r2SCAN predicts that the Σ9 (221)[1-10] symmetric tilt grain boundary in fluorite CoSi2 with Cu at the Si site (solute coverage 0.79 atoms/nm²) has a shortest Cu-Si distance of 2.24 Å, a shortest Cu-Co distance of 2.29 Å, a Bader charge of the Cu solute of -0.18 e and an expansion normal to the boundary, relative to the clean one of -0.02 Å.